Q: What does DFT-r2SCAN give for La2CF (space group R-3m)?
A: The volume is 19.6 Å³/atom.

Q: What does DFT-HSE06 give for HgBr₂ (space group Cmc2₁, no. 36)?
A: The theoretical band gap is 3.45 eV.
Experimentally, it has a band gap of 3.5 eV (end member of Hg(Br,I)2 series).

Q: What does an independent-particle absorption spectrum (r2SCAN+rVV10, shifted to HSE06's gap) give for GeSe (space group Cmc2₁, no. 36)?
A: The birefringence at 589 nm is 0.353, the refractive index at 589 nm is 4.38 and the theoretical height of the onset of absorption above the band gap is 0.46 eV.
Measurements on GeSe (Pnma) find a refractive index of 4.25 (at 589 nm).

Q: What does DFT-HSE06 give for Cs₃BeI₅ (space group I4/mcm, no. 140)?
A: The net magnetic moment is 0.00 μB/atom.

Q: What does r2SCAN+rVV10 give for Sb(SO₄)Cl (space group P-1, no. 2)?
A: The density is 3.41 g/cm³ and the cohesive energy is 4.00 eV/atom.

Task: estimate the DFT-r2SCAN result for Zr5Pb3N (space group P63/mcm).
Answer: theoretical band gap 0.00 eV

Task: estimate the DFT-r2SCAN result for NaAsF6 (space group C2).
Answer: density 3.09 g/cm³

Task: estimate the isotropic Eliashberg theory in PBEsol result for ScIrSi₂ (space group Pnma, no. 62).
Answer: superconducting temperature by isotropic Eliashberg theory 0.0 K

Task: estimate the DFT-r2SCAN result for PbCl₂ (space group Fm-3m, no. 225).
Answer: net magnetic moment 0.00 μB/atom

Task: estimate the DFT-r2SCAN result for HgMnS2 (space group P-4m2).
Answer: formation energy -0.66 eV/atom

Task: estimate the r2SCAN with spin-orbit coupling result for TlCoO₂ (space group P2₁/m, no. 11).
Answer: spin splitting at the valence edge in r2SCAN 0.000 meV, Rashba coefficient of the valence edge in r2SCAN 0.00 eV Å, spin splitting at the conduction edge in r2SCAN 0.000 meV, Rashba coefficient of the conduction edge in r2SCAN 0.00 eV Å and valley splitting of the valence edge in r2SCAN 0.000 meV

Q: What does DFT-r2SCAN give for BaSnV2O8 (space group C2/m)?
A: The volume is 15.8 Å³/atom.